Computed values

Compound & Functional & Remark & Result \\
\hline
Ta self-diffusion along the Σ7 (321)[-111] symmetric tilt grain boundary in bcc Ta & RPBE & the same calculation in r2SCAN missed its lab check; metastable, as the host can rebuild around the defect & Arrhenius activation energy for diffusion along [-111], including any point-defect formation term 2.02 eV \\
Zr lattice diffusion in face-centred cubic Al & r2SCAN & this method missed its lab check & activation energy for diffusion (including any defect formation energy) 1.91 eV \\
Re impurity diffusion in bulk bcc-Mo & PBEsol & the same calculation in r2SCAN missed its lab check & activation energy for diffusion (including any defect formation energy) 4.31 eV \\
Zr lattice diffusion in face-centred cubic Rh & r2SCAN & this method missed its lab check & activation energy for diffusion (including any defect formation energy) 3.46 eV \\